{"compound": "Ba3ScHf2O9", "space_group": "No. 164", "system": "Nb substituting for Hf (NbHf), on 1 of 4 sublattice sites", "method": "r2SCAN+SOC", "density of states within about 0.4 eV of the Fermi level [states/eV per atom]": 0.481}
{"compound": "Y3PtAl3Si2", "space_group": "No. 189", "method": "DFT-LDA", "calculated band gap [eV]": 0.0}